Computed values

crystal, space group, case, method, remark, isotropic ²⁷Al hyperfine coupling a [MHz], axial ²⁷Al hyperfine coupling b (A∥ = a + 2b) [MHz]
α-alumina, "R-3c, rhombohedral", "C_O–Zr_Al complex, charge 0, spin 1/2, about C1 symmetry, nucleus: Al with 6 O at 1.85 to 1.98 Å, 4.56 Å from the atom with the most spin", HSE06, the isotropic part lacks core polarization, 6.76, 0.83
AlN (aluminum nitride), -, "Sb_N center, charge +2, spin 1, about Cs symmetry, nucleus: Al with 4 N at 1.84 to 1.95 Å and 1 Al at 2.58 Å, 4.68 Å from the atom with the most spin, mean of 2 alike", PBEsol on HSE06 geometries, the isotropic part lacks core polarization, 6.83, 1.36